DFT results

the reaction Ru(dmbd)(CO)2* → Ru(CO)2* + dmbd* on Ru(10-15), dmbd: 2,3-dimethylbutadiene
functional: harmonic transition-state theory on rev-vdW-DF2
remark: this method missed its lab check on barriers; a bond is so stretched that an adsorbate may be little more than its pieces
base-10 logarithm of the forward reaction rate constant in s⁻¹ at 200 °C: 7.6
base-10 logarithm of the forward reaction rate constant in s⁻¹ at 300 °C: 8.5
base-10 logarithm of the forward reaction rate constant in s⁻¹ at 400 °C: 9.0

CNH* → NH* + C* on Mo(110)
functional: harmonic transition-state theory on rev-vdW-DF2
remark: this method missed its lab check on barriers
base-10 logarithm of the forward reaction rate constant in s⁻¹ at 200 °C: 3.3
base-10 logarithm of the forward reaction rate constant in s⁻¹ at 300 °C: 5.0
base-10 logarithm of the forward reaction rate constant in s⁻¹ at 400 °C: 6.2
log10 of the reverse rate coefficient in s⁻¹ per surface site at 300 °C, for unit coverages of the reacting species: -4.7